Calculated properties

1. benzotriazole adsorbed on bare Cu(111), coverage 1.14 per nm², intact: r2SCAN+rVV10 net atoms-in-molecules (Bader) charge on the adsorbate -0.05 e, ΔWF on adsorption -1.66 eV
2. AlMe3 adsorbed on GaN(0001), with three F for every four top Ga atoms, coverage 0.95 per nm², intact: r2SCAN+rVV10 (remark: the slab has an unscreened polarization field; at best metastable, as a reacted form is lower in r2SCAN+rVV10; a bond of the surface opens) net atoms-in-molecules (Bader) charge on the adsorbate 0.73 e, adsorbate-induced shift of the vacuum level -0.72 eV
3. Co(tmeda)Cl adsorbed on Si-terminated CoSi2(111), tmeda: tetramethylethylenediamine: rev-vdW-DF2 (remark: some starts fell apart, so it may be short-lived) net QTAIM charge on the adsorbate -0.36 e, work function change upon adsorption at one adsorbate per 1.49 nm² -1.45 eV, largest harmonic frequency of the adsorbed species 3077 cm^-1
4. cyclo[C(C(C)(CH2))CCC(CH3)(O)CHCH]* on Ru(10-11): rev-vdW-DF2 net QTAIM charge on the adsorbate -1.96 e, work function change upon adsorption at one adsorbate per 1.59 nm² -0.50 eV, largest harmonic frequency of the adsorbed species 3025 cm^-1
5. HF adsorption on isolated single-layer h-BN without a substrate, coverage 0.74 per nm², intact: r2SCAN+rVV10 net atoms-in-molecules (Bader) charge on the adsorbate -0.05 e, adsorbate-induced shift of the vacuum level 0.57 eV
6. SiMe3(NMe2) adsorbed on α-cristobalite SiO2(101) with 4.9 Si-CH3 per nm², coverage 0.61 per nm², intact: r2SCAN+rVV10 net atoms-in-molecules (Bader) charge on the adsorbate 0.02 e, adsorbate-induced shift of the vacuum level -0.04 eV
7. CH2CN adsorbed on the (100) facet of RuAl with Al as the terminating layer: rev-vdW-DF2 net QTAIM charge on the adsorbate -2.36 e, work function change upon adsorption at one adsorbate per 1.07 nm² 0.32 eV, largest harmonic frequency of the adsorbed species 3064 cm^-1
8. SiF4 adsorbed on Mo(110), with half a layer of O in threefold hollows (2×1), coverage 0.89 per nm², intact: r2SCAN+rVV10 (remark: partly dissociated, with a bond stretched by over 18%; at best metastable, as a reacted form is lower in r2SCAN+rVV10) net atoms-in-molecules (Bader) charge on the adsorbate 0.02 e, ΔWF on adsorption 0.74 eV
9. CHCHCCCHCHC adsorbed on Ir(211): rev-vdW-DF2 net QTAIM charge on the adsorbate -0.77 e, work function change upon adsorption at one adsorbate per 1.09 nm² -0.72 eV, largest harmonic frequency of the adsorbed species 3082 cm^-1
10. C2H5 adsorbed on Si-terminated TiSi(210) (axes b < c < a): rev-vdW-DF2 net QTAIM charge on the adsorbate -0.63 e, work function change upon adsorption at one adsorbate per 0.97 nm² -0.44 eV, largest harmonic frequency of the adsorbed species 3002 cm^-1
11. CCHCHCHC adsorbed on Al-terminated θ-CuAl2(001): rev-vdW-DF2 net QTAIM charge on the adsorbate -3.65 e, work function change upon adsorption at one adsorbate per 1.46 nm² -0.10 eV, largest harmonic frequency of the adsorbed species 3054 cm^-1
12. SiMe3(NMe2) adsorbed on Si(110), with one H on each top Si atom, coverage 0.80 per nm², intact: r2SCAN+rVV10 net atoms-in-molecules (Bader) charge on the adsorbate -0.01 e, adsorbate-induced shift of the vacuum level -0.16 eV
13. SiH4 adsorbed on AlN(0001), F-terminated at θ = 3/4 with respect to top Al, coverage 1.00 per nm², intact: r2SCAN+rVV10 (remark: the slab has an unscreened polarization field; a bond of the surface opens) net atoms-in-molecules (Bader) charge on the adsorbate 0.06 e, adsorbate-induced shift of the vacuum level 0.30 eV
14. WH2 adsorbed on W(110): rev-vdW-DF2 net QTAIM charge on the adsorbate -0.60 e, work function change upon adsorption at one adsorbate per 1.14 nm² -0.34 eV, largest harmonic frequency of the adsorbed species 1386 cm^-1
15. SiHI adsorbed on the Co/Si termination of CoSi(100): rev-vdW-DF2 (remark: a bond is so stretched that an adsorbate may be little more than its pieces) net QTAIM charge on the adsorbate -0.07 e, work function change upon adsorption at one adsorbate per 1.17 nm² 0.10 eV, largest harmonic frequency of the adsorbed species 1694 cm^-1
16. HF adsorption on the pristine 2×1 diamond(100) surface with symmetric dimers, coverage 0.99 per nm², intact: r2SCAN+rVV10 (remark: a lower magnetic state wasn't used) net atoms-in-molecules (Bader) charge on the adsorbate -0.04 e, adsorbate-induced shift of the vacuum level 0.27 eV
17. SiCl4 adsorbed on TiN(111), with a full layer of O in the places of the next N, and H on one O in three, coverage 1.08 per nm², intact: r2SCAN+rVV10 (remark: an idealized termination) net atoms-in-molecules (Bader) charge on the adsorbate 0.01 e, ΔWF on adsorption 0.11 eV
18. AlMe2Cl adsorbed on fluorinated MgO(111), with 13.1 bridging F per nm², coverage 1.09 per nm², intact: r2SCAN+rVV10 net atoms-in-molecules (Bader) charge on the adsorbate 0.04 e, adsorbate-induced shift of the vacuum level 0.55 eV
19. CH2C(CH2)NC adsorbed on the Ni/Si termination of NiSi(111): rev-vdW-DF2 net QTAIM charge on the adsorbate -2.30 e, work function change upon adsorption at one adsorbate per 1.16 nm² -0.54 eV, largest harmonic frequency of the adsorbed species 3069 cm^-1
20. CH3NC/Rh(111) adsorption system: rev-vdW-DF2 net QTAIM charge on the adsorbate -0.21 e, work function change upon adsorption at one adsorbate per 1.01 nm² -0.52 eV, largest harmonic frequency of the adsorbed species 3017 cm^-1
21. SiClF adsorbed on the (10-12) facet of TaSi2 with Si as the terminating layer: rev-vdW-DF2 net QTAIM charge on the adsorbate -0.19 e, work function change upon adsorption at one adsorbate per 1.53 nm² 0.13 eV, largest harmonic frequency of the adsorbed species 827 cm^-1
22. N2H4 adsorbed at the bare (100) face of cubic TaN, distorted, coverage 0.65 per nm², intact: r2SCAN+rVV10 (remark: the thin slab distorts; the surface is metastable, as it has a lower form) net atoms-in-molecules (Bader) charge on the adsorbate 0.04 e, ΔWF on adsorption -0.74 eV
23. RuCp2 adsorbed on bare monoclinic ZrO2(-111), coverage 0.75 per nm², intact: r2SCAN+rVV10 net atoms-in-molecules (Bader) charge on the adsorbate 0.04 e, adsorbate-induced shift of the vacuum level -0.60 eV
24. ZrCl4 on clean α-MoO3(010), coverage 0.77 per nm², intact: r2SCAN+rVV10 net atoms-in-molecules (Bader) charge on the adsorbate 0.06 e, adsorbate-induced shift of the vacuum level 0.47 eV